DFT results

We ran HSEsol on the (110) face of BiNiLa (space group F4̄3m) (4.7 Å thick layer) and found that its E_vac − E_VBM is 3.5 eV.
When the (010) face of HgCdMgS₃ (space group Imm2) (6.2 Å thick layer) is calculated with r²SCAN, the E_vac − E_VBM is 5.9 eV.
When the (100) surface of Cs4RhO4 (space group I4/m) (12.9 Å film) is calculated with GGA-PBEsol (remark: not the ground state), the E_vac − E_VBM is 1.8 eV.
When the (11-20) surface of HgGa4As4S (space group R3m) (6.0 Å film) is calculated with GGA-PBEsol, the E_vac − E_VBM is 5.2 eV.
We ran GGA-PBEsol on the (100) face of PbCs₂F₂Cl₂ (space group I4/mmm) (7.3 Å thick layer) and found that its E_vac − E_VBM is 5.1 eV.
We ran LDA on the (100) face of ordered In₀.₆Al₀.₄As₀.₂Sb₀.₈ (space group C2) (14.9 Å thick layer) and found that its E_vac − E_VBM is 4.9 eV.
We ran LDA+SOC on a sheet of Ge2SeTe (space group R3m) (1 layer) (remark: doubtful) and found that its E_vac − E_VBM is 4.2 eV.
When the (100) face of SnCdK₂S₄ (space group C2) (17.7 Å thick layer) is calculated with HISS, the E_vac − E_VBM is 6.8 eV.
When the (100) face of InCuMg₂S₄ (space group I4̄2m) (5.6 Å thick layer) is calculated with HSE, the E_vac − E_VBM is 5.5 eV.
When a 2D sheet of Al₆Te₅Se is calculated with r²SCAN (remark: doubtful), the E_vac − E_VBM is 5.3 eV.
When the (010) surface of Cd3HgS3Se (space group Cm) (10.4 Å film) is calculated with LDA, the E_vac − E_VBM is 5.9 eV.
We ran HSE06+D3 on a sheet of Ge2PtSe2Te2 (space group C2/m) (1 layer) and found that its E_vac − E_VBM is 5.9 eV.